Task: estimate the rev-vdW-DF2 result for the band of the antisymmetric N-C stretch of CH3 bonded to N (mixed with the rock of CH3 bonded to N; one mode per cell) at the reacting site after the step SiMe3(NMe2) → SiMe3* + NMe2* on bare α-quartz SiO2(0001) reconstructed with surface Si-O-Si bridges (A_cell = 1.4 nm²) (remark: such values missed their lab check in r2SCAN+rVV10; the product may have lower forms).
Answer: harmonic wavenumber 1162 cm-1